Relaxed structures from a DFT study of these cases:
- N on O's site with added H near the interface of amorphous Al2O3 on β-Ga2O3(-201)
- N on O's site near the interface of amorphous Al2O3 on β-Ga2O3(-201)

They can include metastable forms and reference structures, such as a clean host or a free molecule. Learned potentials proposed many of the starting structures, and made any amorphous part.

A periodic cell (Al48Ga60NO161, charge +4, net moment 1 μB), relaxed in r2SCAN:
270
Lattice="10.5862 0 0 0.3246 10.5813 0 0 0 25.3893" pbc="T T T"
Al 0.454 9.928 0.023
Ga 5.965 8.67 0.131
Ga 3.68 6.66 0.197
Ga 9.891 2.251 0.337
Ga 7.83 0.132 0.411
Ga 1.685 4.233 0.427
O 3.373 4.858 0.807
O 5.441 6.937 0.801
O 7.599 9.069 1.042
O 0.995 2.671 1.095
O 6.22 4.013 1.128
O 0.393 5.505 1.068
O 4.756 9.933 1.101
O 9.589 0.466 1.176
O 6.659 1.417 1.248
O 3.875 1.904 1.218
O 8.388 6.129 1.159
O 2.613 7.68 1.274
O 10.49 8.482 1.294
O 1.847 10.424 1.306
O 8.849 3.383 1.412
Ga 4.345 3.755 2.03
Ga 6.469 5.873 2.005
Ga 2.091 1.593 2.218
Ga 1.042 7.169 2.212
Ga 8.699 8.007 2.165
Ga 3.209 9.26 2.151
Ga 5.077 0.754 2.364
Ga 7.298 2.892 2.424
Ga 9.399 4.944 2.467
Ga 10.859 10.101 2.614
O 4.954 5.269 3.142
O 5.515 2.514 3.244
O 2.807 3.191 3.198
O 9.907 6.705 3.25
O 7.135 7.343 3.167
O 3.329 0.38 3.285
O 7.673 4.625 3.343
O 2.073 6.028 3.425
O 4.287 8.185 3.431
O 1.51 8.817 3.386
O 9.284 9.419 3.449
O 0.644 1.063 3.495
O 6.445 10.26 3.522
O 8.312 1.779 3.609
O 10.527 3.936 3.587
Ga 3.793 6.483 3.914
Ga 1.671 4.349 4.043
Ga 5.996 8.524 3.99
Ga 7.814 0.083 4.091
Ga 10.016 2.26 4.107
Ga 5.409 2.618 5.028
Ga 3.199 0.526 5.123
Ga 9.775 6.867 5.104
Ga 7.558 4.786 5.174
Ga 1.422 8.925 5.21
O 4.891 0.991 5.729
O 9.258 5.208 5.737
O 7.041 3.104 5.76
O 0.857 7.274 5.751
O 3.084 9.446 5.763
O 7.737 0.221 5.944
O 1.54 4.48 5.933
O 3.679 6.564 5.855
O 5.88 8.711 5.902
O 2.09 1.716 5.986
O 9.889 2.385 5.979
O 6.428 5.97 5.967
O 8.634 8.023 5.969
O 10.845 10.135 5.969
O 4.412 3.665 6.214
Ga 0.543 1.1 6.931
Ga 8.162 1.995 6.905
Ga 1.909 6.23 6.943
Ga 4.112 8.388 6.943
Ga 9.275 9.555 6.924
Ga 6.293 10.428 6.894
Ga 2.601 3.256 7.022
Ga 10.268 4.152 6.977
Ga 4.864 5.477 6.964
Ga 7.084 7.488 6.964
Ga 5.335 2.75 7.803
O 9.358 0.746 7.932
O 6.561 1.436 7.86
O 0.884 2.91 8.007
O 8.705 3.554 8.008
O 3.111 5.029 8.003
O 0.352 5.657 8.009
O 5.285 7.161 7.983
O 2.557 7.773 7.953
O 7.476 9.25 8.002
O 4.749 9.92 8.002
O 1.557 0.09 8.267
O 3.673 2.248 8.322
O 5.864 4.407 8.3
O 8.079 6.439 8.272
O 10.28 8.556 8.257
Ga 3.275 0.526 8.793
Ga 7.581 4.763 8.815
Ga 9.792 6.864 8.782
Ga 1.422 8.955 8.753
Ga 9.396 0.733 9.734
Ga 0.757 3.086 9.847
Ga 5.173 7.271 9.833
Ga 7.294 9.433 9.846
Ga 3.013 5.142 9.86
O 6.915 2.301 10.258
N 8.159 2.242 10.361
O 2.471 3.471 10.436
O 0.322 1.389 10.451
O 4.707 5.592 10.461
O 6.836 7.752 10.454
O 8.994 9.842 10.462
O 3.98 8.439 10.6
O 1.249 9.105 10.632
O 5.822 0.032 10.729
O 3.122 0.686 10.684
O 10.211 4.287 10.655
O 7.46 4.931 10.73
O 1.855 6.341 10.655
O 9.672 7.014 10.67
Ga 1.338 0.248 11.647
Ga 4.589 9.929 11.623
Ga 0.305 5.814 11.685
Ga 7.906 6.721 11.693
Ga 2.449 7.865 11.669
Ga 10.095 8.734 11.671
Ga 3.301 2.408 11.771
Ga 8.718 3.857 11.797
Ga 5.731 4.731 11.822
Ga 6.333 1.414 12.01
O 4.15 3.946 12.54
O 10.711 10.271 12.645
O 1.868 1.781 12.735
O 6.863 3.262 12.701
O 8.557 8.191 12.695
O 2.878 9.607 12.68
O 4.635 1.285 12.765
O 9.655 2.58 12.804
O 1.315 4.666 12.833
O 9.121 5.462 12.806
O 6.373 6.165 12.794
O 0.705 7.532 12.786
O 7.581 0.411 12.854
O 3.494 6.826 12.924
O 5.677 8.957 12.868
Ga 9.268 0.888 13.403
Ga 0.74 3.048 13.441
Ga 2.976 5.148 13.453
Ga 5.133 7.337 13.536
Ga 7.382 9.315 13.476
Al 2.765 9.757 14.461
Al 4.621 1.228 14.616
Al 6.87 3.393 14.58
Al 9.119 5.541 14.646
Al 0.555 7.659 14.621
O 6.285 1.75 14.948
O 4.425 10.165 14.947
O 8.534 3.899 15.034
O 0.183 5.987 15.116
O 1.265 0.268 15.166
O 9.073 0.99 15.21
O 0.689 2.942 15.247
O 5.646 4.548 15.203
O 2.876 5.048 15.248
O 2.158 8.252 15.164
O 7.988 6.717 15.338
O 7.251 9.508 15.289
O 3.484 2.341 15.376
O 5.302 7.395 15.361
O 9.971 8.774 15.412
Al 1.815 1.743 16.043
Al 6.414 6.094 15.956
Al 7.292 0.703 16.129
Al 4.041 3.919 16.13
Al 9.612 2.765 16.248
Al 5.545 9.069 16.212
Al 10.493 10.366 16.2
Al 1.344 5.168 16.458
Al 8.444 8.303 16.461
O 7.919 2.316 17.007
Al 2.336 8.325 16.977
O 5.622 0.175 17.055
O 0.084 1.393 17.15
O 10.452 4.204 17.201
O 1.502 6.793 17.338
O 3.934 9.079 17.27
O 8.693 10.227 17.268
O 2.639 4.188 17.425
O 6.929 5.255 17.404
O 6.728 8.102 17.367
O 1.02 9.466 17.479
O 2.587 1.058 17.559
O 5.083 3.513 17.679
O 9.303 7.207 17.719
Al 4.073 0.166 17.935
Al 6.962 3.417 18.112
Al 1.075 0.448 18.302
Al 8.211 5.939 18.387
Al 3.79 4.118 18.739
Al 0.336 7.413 18.678
Al 7.708 0.453 18.828
Al 10.2 4.106 18.942
O 8.447 4.24 18.997
Al 6.575 8.232 19.149
O 6.639 1.882 19.176
O 10.662 5.77 19.565
O 2.025 7.905 19.636
O 4.356 0.442 19.672
O 4.13 5.572 19.658
O 7.467 6.791 19.738
O 4.868 8.332 19.718
O 7.498 9.597 19.754
O 9.114 0.649 19.906
O 0.445 2.864 19.867
O 10.226 8.645 19.921
O 1.104 0.169 19.968
O 3.46 2.927 19.995
Al 3.547 7.175 20.135
Al 5.191 2.063 20.28
Al 1.926 3.077 20.83
Al 4.398 9.711 20.808
O 5.792 3.716 20.931
Al 1.215 9.112 20.909
Al 10.557 1.279 20.964
Al 8.966 9.577 20.974
Al 4.998 5.295 21.328
Al 0.3 5.815 21.319
Al 7.954 6.469 21.417
O 1.643 4.668 21.668
O 9.222 5.228 21.84
O 4.044 6.853 21.811
O 2.89 9.427 21.768
O 8.622 8.013 21.95
O 10.565 10.23 21.936
O 5.375 1.468 21.967
O 1.55 1.821 21.959
O 0.848 7.36 21.976
O 6.37 6.229 22.077
O 5.523 9.303 22.093
O 9.465 2.19 22.207
O 8.111 10.566 22.317
Al 5.588 3.13 22.745
O 4.268 4.388 22.74
Al 6.123 0.066 22.758
Al 5.454 7.626 22.837
Al 8.874 3.725 22.891
Al 9.23 0.646 23.243
Al 2.637 4.758 23.168
O 7.178 3.691 23.463
Al 3.092 9.398 23.568
Al 1.733 1.713 23.688
Al 0.958 7.368 23.729
Al 8.606 8.251 23.72
O 6.895 7.939 24.001
O 3.043 0.52 24.094
O 2.052 3.401 24.145
O 2.168 6.129 24.199
O 9.854 7.013 24.237
O 4.248 8.139 24.197
O 1.506 8.948 24.25
O 0.222 1.025 24.353
O 5.258 2.411 24.39
O 9.748 4.115 24.4
O 9.387 9.714 24.402
O 6.184 10.486 24.508
O 8.255 1.665 24.664
Al 4.474 0.971 25.122
Al 6.809 2.871 25.11
Al 9.575 5.627 25.292

A periodic cell (Al48Ga60NO161, charge +2, net moment 1 μB), relaxed in r2SCAN:
270
Lattice="10.5862 0 0 0.3246 10.5813 0 0 0 25.3893" pbc="T T T"
Al 0.47 9.926 0.018
Ga 5.981 8.666 0.122
Ga 3.693 6.651 0.194
Ga 9.903 2.247 0.335
Ga 7.846 0.128 0.405
Ga 1.698 4.234 0.419
O 3.386 4.85 0.823
O 5.457 6.929 0.799
O 7.609 9.07 1.049
O 1.006 2.675 1.102
O 6.232 4.006 1.137
O 0.404 5.507 1.071
O 4.771 9.927 1.102
O 9.605 0.461 1.183
O 3.889 1.898 1.222
O 8.399 6.127 1.161
O 6.669 1.409 1.26
O 2.63 7.671 1.281
O 10.505 8.476 1.299
O 1.862 10.418 1.31
O 8.86 3.375 1.422
Ga 4.356 3.747 2.045
Ga 6.479 5.867 2.01
Ga 2.102 1.588 2.217
Ga 1.055 7.164 2.217
Ga 8.711 8.002 2.162
Ga 3.224 9.255 2.151
Ga 5.09 0.751 2.369
Ga 7.308 2.884 2.436
Ga 9.412 4.936 2.467
Ga 10.872 10.094 2.613
O 4.964 5.268 3.148
O 2.817 3.182 3.207
O 7.146 7.338 3.166
O 3.337 0.373 3.286
O 5.525 2.51 3.267
O 7.684 4.623 3.346
O 9.916 6.697 3.253
O 2.085 6.018 3.425
O 4.3 8.175 3.428
O 1.519 8.812 3.392
O 9.297 9.41 3.448
O 0.658 1.057 3.497
O 6.459 10.247 3.518
O 8.331 1.766 3.607
O 10.54 3.928 3.587
Ga 3.801 6.478 3.924
Ga 6.006 8.515 3.996
Ga 7.827 0.072 4.091
Ga 10.03 2.252 4.116
Ga 1.681 4.342 4.053
Ga 3.197 0.52 5.129
Ga 5.42 2.607 5.065
Ga 9.778 6.867 5.111
Ga 7.566 4.783 5.181
Ga 1.419 8.925 5.221
O 4.897 0.965 5.711
O 7.069 3.094 5.747
O 9.271 5.2 5.733
O 0.868 7.263 5.741
O 3.091 9.432 5.753
O 7.743 0.208 5.935
O 1.555 4.473 5.937
O 3.683 6.554 5.859
O 5.88 8.698 5.899
O 2.094 1.709 5.998
O 9.901 2.386 5.981
O 6.429 5.967 5.96
O 8.636 8.024 5.964
O 10.848 10.137 5.979
O 4.423 3.654 6.237
Ga 8.175 1.986 6.907
Ga 9.273 9.56 6.948
Ga 6.296 10.416 6.886
Ga 0.54 1.101 6.969
Ga 2.621 3.249 7.033
Ga 10.273 4.146 6.989
Ga 4.87 5.463 6.971
Ga 1.911 6.227 6.954
Ga 7.089 7.481 6.972
Ga 4.108 8.38 6.954
O 6.576 1.415 7.835
O 9.351 0.748 7.942
Ga 5.37 2.735 7.921
O 2.543 7.78 7.949
O 0.897 2.908 8.01
O 8.71 3.551 8.014
O 3.111 5.026 8.015
O 0.353 5.655 8.002
O 5.279 7.152 7.988
O 7.471 9.235 7.993
O 4.75 9.913 7.992
O 10.284 8.534 8.236
O 1.575 0.081 8.259
O 3.688 2.232 8.336
O 5.884 4.418 8.293
O 8.09 6.421 8.254
Ga 3.284 0.51 8.81
Ga 9.792 6.856 8.791
Ga 1.404 8.965 8.763
Ga 7.593 4.757 8.852
Ga 9.194 0.901 9.768
Ga 5.161 7.255 9.849
Ga 7.282 9.424 9.848
Ga 0.747 3.072 9.86
Ga 2.998 5.139 9.881
O 6.727 2.395 10.293
O 0.254 1.386 10.424
O 2.469 3.455 10.431
O 6.826 7.742 10.442
O 8.979 9.864 10.421
N 8.074 2.344 10.468
O 4.698 5.574 10.466
O 10.216 4.304 10.634
O 3.955 8.426 10.598
O 1.231 9.105 10.631
O 3.092 0.678 10.682
O 7.449 4.998 10.728
O 1.835 6.339 10.66
O 9.664 7.03 10.665
O 6.104 10.573 10.708
Ga 1.286 0.263 11.622
Ga 10.058 8.76 11.643
Ga 4.562 9.922 11.625
Ga 8.681 3.787 11.726
Ga 0.27 5.809 11.696
Ga 7.89 6.71 11.703
Ga 2.417 7.868 11.678
Ga 3.294 2.406 11.784
Ga 5.744 4.698 11.828
Ga 6.314 1.455 11.915
O 4.125 3.954 12.543
O 10.673 10.28 12.636
O 4.634 1.293 12.748
O 1.843 1.783 12.718
O 8.525 8.212 12.675
O 2.846 9.612 12.672
O 7.534 0.447 12.832
O 9.653 2.595 12.832
O 6.835 3.313 12.754
O 1.304 4.668 12.832
O 9.108 5.448 12.787
O 6.344 6.171 12.791
O 0.679 7.542 12.784
O 3.469 6.835 12.931
O 5.649 8.955 12.868
Ga 9.228 0.906 13.392
Ga 0.729 3.051 13.449
Ga 2.961 5.152 13.454
Ga 5.115 7.334 13.538
Ga 7.352 9.347 13.456
Al 2.74 9.765 14.454
Al 4.616 1.237 14.605
Al 6.855 3.407 14.586
Al 9.102 5.539 14.624
Al 0.537 7.666 14.619
O 4.402 10.175 14.929
O 6.269 1.766 14.969
O 1.246 0.285 15.147
O 8.521 3.909 15.054
O 10.75 5.99 15.106
O 9.052 0.998 15.202
O 5.627 4.564 15.21
O 2.138 8.261 15.168
O 0.69 2.962 15.256
O 2.858 5.057 15.25
O 7.972 6.718 15.324
O 7.229 9.518 15.274
O 3.471 2.348 15.37
O 5.284 7.402 15.364
O 9.951 8.779 15.406
Al 1.798 1.743 16.044
Al 6.403 6.105 15.958
Al 7.267 0.707 16.145
Al 4.027 3.928 16.127
Al 9.598 2.774 16.244
Al 5.524 9.081 16.205
Al 10.464 10.376 16.199
Al 1.322 5.177 16.46
Al 8.433 8.313 16.458
O 5.582 0.179 17.033
O 7.917 2.317 17.016
Al 2.309 8.336 16.992
O 0.07 1.408 17.139
O 10.437 4.209 17.201
O 1.466 6.803 17.334
O 3.917 9.083 17.268
O 8.681 10.235 17.256
O 2.626 4.206 17.432
O 6.916 5.258 17.403
O 6.72 8.108 17.356
O 1.007 9.493 17.453
O 2.564 1.065 17.561
O 5.067 3.525 17.665
O 9.284 7.199 17.71
Al 4.05 0.17 17.936
Al 6.947 3.413 18.11
Al 1.036 0.454 18.312
Al 8.203 5.935 18.381
Al 3.787 4.122 18.736
Al 0.305 7.413 18.705
Al 7.774 0.513 18.869
Al 10.194 4.097 18.941
O 8.44 4.242 18.998
Al 6.606 8.257 19.139
O 6.612 1.898 19.156
O 10.68 5.742 19.561
O 2.086 7.9 19.606
O 4.353 0.442 19.674
O 4.161 5.565 19.661
O 7.467 6.795 19.732
O 4.902 8.337 19.717
O 7.526 9.617 19.735
O 9.143 0.675 19.899
O 0.456 2.856 19.851
O 10.286 8.578 19.929
O 1.163 0.16 19.969
O 3.473 2.931 19.995
Al 3.587 7.174 20.125
Al 5.201 2.058 20.277
Al 1.929 3.056 20.819
Al 4.401 9.708 20.804
Al 10.526 1.259 20.919
O 5.805 3.712 20.948
Al 1.222 9.091 20.856
Al 9.052 9.583 20.888
Al 5.023 5.292 21.334
Al 0.32 5.813 21.31
Al 7.98 6.478 21.405
O 1.656 4.647 21.666
O 9.239 5.225 21.842
O 4.077 6.85 21.807
O 2.905 9.406 21.769
O 8.642 8.015 21.932
O 10.596 10.223 21.934
O 5.398 1.464 21.97
O 1.567 1.809 21.953
O 0.908 7.316 21.998
O 6.4 6.224 22.082
O 5.531 9.305 22.094
O 9.498 2.195 22.239
O 8.142 10.535 22.327
Al 6.156 0.056 22.745
Al 5.608 3.127 22.746
O 4.289 4.394 22.757
Al 5.48 7.626 22.828
Al 8.898 3.723 22.893
Al 9.258 0.636 23.217
Al 2.649 4.745 23.16
O 7.197 3.689 23.473
Al 3.105 9.388 23.555
Al 1.742 1.703 23.672
Al 0.981 7.356 23.732
Al 8.626 8.276 23.679
O 6.918 7.947 23.998
O 3.056 0.512 24.094
O 2.068 3.389 24.146
O 2.188 6.108 24.22
O 9.868 7.028 24.24
O 4.267 8.131 24.198
O 1.53 8.935 24.265
O 0.243 1.017 24.365
O 5.272 2.412 24.397
O 9.76 4.125 24.412
O 9.41 9.717 24.412
O 6.201 10.487 24.504
O 8.268 1.666 24.68
Al 4.489 0.967 25.117
Al 6.827 2.869 25.113
Al 9.588 5.643 25.289

A periodic cell (Al48Ga60NO161, charge +2, net moment 1 μB), relaxed in r2SCAN:
270
Lattice="10.5862 0 0 0.3246 10.5813 0 0 0 25.3893" pbc="T T T"
Al 0.455 9.931 0.027
Ga 5.963 8.681 0.135
Ga 3.679 6.659 0.219
Ga 9.88 2.252 0.343
Ga 7.823 0.144 0.42
Ga 1.695 4.225 0.46
O 3.382 4.856 0.812
O 5.445 6.942 0.786
O 7.613 9.068 1.021
O 0.989 2.656 1.081
O 0.403 5.503 1.068
O 4.762 9.954 1.1
O 9.591 0.466 1.168
O 3.881 1.912 1.238
O 6.208 4.022 1.154
O 8.395 6.133 1.155
O 6.656 1.438 1.253
O 2.611 7.694 1.276
O 10.498 8.485 1.29
O 1.849 10.427 1.307
O 8.818 3.391 1.391
Ga 6.463 5.882 2.015
Ga 4.346 3.764 2.081
Ga 2.088 1.599 2.232
Ga 1.048 7.18 2.237
Ga 8.704 8.013 2.168
Ga 3.216 9.271 2.165
Ga 5.07 0.791 2.413
Ga 7.279 2.904 2.471
Ga 9.394 4.947 2.474
Ga 10.863 10.107 2.62
O 4.949 5.304 3.131
O 7.134 7.356 3.145
O 2.773 3.21 3.165
O 3.324 0.383 3.297
O 5.513 2.524 3.317
O 7.679 4.638 3.348
O 9.911 6.711 3.25
O 2.082 6.028 3.425
O 4.295 8.186 3.415
O 1.507 8.825 3.398
O 9.282 9.43 3.433
O 0.647 1.069 3.492
O 6.462 10.25 3.492
O 8.34 1.768 3.581
O 10.536 3.93 3.563
Ga 3.792 6.494 3.95
Ga 5.999 8.527 3.998
Ga 7.814 0.089 4.099
Ga 10.025 2.264 4.125
Ga 1.672 4.358 4.076
Ga 9.779 6.875 5.12
Ga 3.213 0.524 5.152
Ga 5.391 2.653 5.163
Ga 7.572 4.784 5.193
Ga 1.415 8.943 5.237
O 4.914 0.968 5.712
O 7.088 3.091 5.73
O 9.278 5.205 5.729
O 0.868 7.276 5.743
O 3.092 9.437 5.758
O 7.737 0.225 5.934
O 1.511 4.486 5.945
O 6.423 5.99 5.913
O 3.673 6.605 5.866
O 8.635 8.045 5.942
O 5.878 8.712 5.889
O 2.116 1.717 6.013
O 9.908 2.395 5.979
O 4.251 3.83 5.963
O 10.848 10.162 5.989
Ga 8.172 2.01 6.908
Ga 4.87 5.407 6.911
Ga 7.08 7.487 6.948
Ga 6.291 10.438 6.898
Ga 0.543 1.132 6.988
Ga 2.707 3.269 7.001
Ga 10.304 4.151 6.986
Ga 1.913 6.235 6.962
Ga 4.111 8.362 6.951
Ga 9.266 9.581 6.95
O 6.647 1.368 7.897
O 9.343 0.771 7.954
O 0.936 2.903 8.005
O 8.739 3.555 8.02
O 3.116 5.018 8.002
O 0.362 5.662 8.013
O 5.285 7.127 7.97
O 2.538 7.789 7.96
O 7.474 9.219 7.974
O 4.75 9.906 7.986
O 5.932 4.369 8.154
O 8.1 6.437 8.221
O 10.28 8.548 8.23
O 1.577 0.103 8.267
O 3.807 2.236 8.3
Ga 5.563 2.634 8.557
Ga 3.292 0.53 8.773
Ga 7.605 4.777 8.815
Ga 9.796 6.866 8.779
Ga 1.399 8.985 8.753
Ga 9.033 0.976 9.763
Ga 0.728 3.035 9.85
Ga 5.167 7.212 9.83
Ga 7.301 9.376 9.827
Ga 2.988 5.103 9.868
O 6.311 2.719 10.312
O 0.143 1.381 10.432
O 2.465 3.413 10.416
O 4.71 5.513 10.422
O 6.828 7.711 10.436
O 8.971 9.872 10.428
N 7.786 2.21 10.647
O 10.191 4.251 10.644
O 3.975 8.389 10.601
O 1.239 9.097 10.625
O 3.094 0.664 10.655
O 7.488 5.011 10.694
O 1.836 6.301 10.665
O 9.675 7.02 10.654
O 6.128 10.553 10.658
Ga 1.263 0.253 11.586
Ga 10.054 8.748 11.622
Ga 4.585 9.912 11.596
Ga 8.618 3.715 11.686
Ga 0.25 5.769 11.681
Ga 7.894 6.671 11.695
Ga 2.422 7.846 11.661
Ga 6.451 1.39 11.824
Ga 3.327 2.367 11.766
Ga 5.764 4.621 11.779
O 4.122 3.925 12.536
O 4.708 1.274 12.7
O 1.849 1.756 12.693
O 8.537 8.167 12.675
O 2.87 9.607 12.655
O 10.686 10.247 12.651
O 9.621 2.56 12.832
O 6.858 3.367 12.805
O 1.289 4.643 12.834
O 9.116 5.417 12.79
O 6.33 6.134 12.755
O 0.689 7.525 12.767
O 3.456 6.811 12.931
O 5.644 8.929 12.868
O 7.508 0.383 12.955
Ga 9.219 0.864 13.383
Ga 0.712 3.017 13.41
Ga 2.959 5.116 13.426
Ga 5.115 7.29 13.506
Ga 7.348 9.273 13.465
Al 2.789 9.756 14.426
Al 4.663 1.245 14.533
Al 6.873 3.416 14.592
Al 9.127 5.513 14.613
Al 0.563 7.651 14.582
O 4.446 10.194 14.946
O 6.29 1.774 15.014
O 8.541 3.891 15.11
O 0.186 5.985 15.114
O 2.169 8.251 15.141
O 1.287 0.252 15.161
O 9.081 0.977 15.213
O 0.704 2.921 15.232
O 5.641 4.56 15.247
O 2.87 5.035 15.234
O 3.511 2.337 15.344
O 8.001 6.695 15.335
O 5.306 7.393 15.344
O 7.256 9.477 15.294
O 9.989 8.759 15.403
Al 1.849 1.733 16.003
Al 6.419 6.106 15.969
Al 7.322 0.681 16.101
Al 4.055 3.917 16.112
Al 9.635 2.748 16.246
Al 5.563 9.061 16.192
Al 10.513 10.354 16.178
Al 1.36 5.172 16.438
Al 8.464 8.285 16.437
Al 2.349 8.321 16.942
O 5.678 0.134 17.109
O 0.102 1.38 17.143
O 7.96 2.251 17.082
O 10.493 4.189 17.205
O 1.52 6.795 17.34
O 3.948 9.075 17.258
O 8.722 10.19 17.253
O 2.671 4.199 17.421
O 6.93 5.247 17.418
O 6.734 8.058 17.357
O 2.615 1.059 17.543
O 1.045 9.457 17.469
O 5.102 3.485 17.698
O 9.315 7.198 17.716
Al 4.098 0.16 17.923
Al 6.98 3.409 18.116
Al 1.101 0.441 18.274
Al 8.216 5.943 18.382
Al 3.812 4.118 18.735
Al 0.341 7.433 18.678
Al 7.704 0.474 18.766
Al 10.223 4.12 18.936
O 8.469 4.248 18.998
Al 6.594 8.242 19.131
O 6.649 1.891 19.215
O 10.688 5.776 19.568
O 2.047 7.914 19.646
O 4.353 0.451 19.672
O 4.149 5.572 19.663
O 7.477 6.799 19.739
O 4.888 8.341 19.713
O 7.523 9.61 19.725
O 9.114 0.704 19.88
O 0.456 2.887 19.886
O 10.243 8.642 19.915
O 1.085 0.193 19.951
O 3.469 2.942 20.009
Al 3.567 7.18 20.125
Al 5.193 2.072 20.295
Al 1.936 3.096 20.843
Al 4.404 9.716 20.804
Al 1.205 9.107 20.893
Al 8.982 9.56 20.948
Al 10.566 1.305 20.964
O 5.799 3.723 20.958
Al 5.005 5.301 21.34
Al 0.309 5.829 21.321
Al 7.961 6.478 21.416
O 1.651 4.681 21.686
O 9.227 5.236 21.841
O 4.057 6.867 21.806
O 2.891 9.45 21.763
O 10.565 10.248 21.916
O 5.371 1.477 21.982
O 1.558 1.832 21.967
O 0.858 7.365 21.991
O 8.622 8.019 21.956
O 6.378 6.237 22.082
O 5.533 9.313 22.087
O 9.464 2.201 22.204
O 8.117 10.576 22.291
Al 6.134 0.074 22.757
Al 5.592 3.138 22.771
O 4.273 4.403 22.758
Al 5.46 7.639 22.84
Al 8.874 3.735 22.897
Al 9.232 0.646 23.235
Al 2.641 4.767 23.189
O 7.182 3.701 23.486
Al 3.095 9.414 23.566
Al 1.737 1.722 23.701
Al 0.967 7.376 23.739
Al 8.61 8.251 23.726
O 6.897 7.949 24
O 3.052 0.533 24.103
O 2.056 3.409 24.157
O 2.184 6.147 24.207
O 9.861 7.015 24.242
O 4.253 8.16 24.19
O 1.511 8.961 24.248
O 0.222 1.028 24.344
O 5.265 2.416 24.411
O 9.756 4.123 24.394
O 9.395 9.716 24.388
O 6.197 10.494 24.506
O 8.255 1.661 24.658
Al 6.814 2.877 25.15
Al 4.486 0.969 25.152
Al 9.586 5.627 25.299
